Calculated properties

According to derived from the RPA on formation and cohesion (on PBEsol's orbitals), trigonal In4Pd5 in No. 164 has a compound formation energy per indium atom in the random phase approximation of -1.23 eV.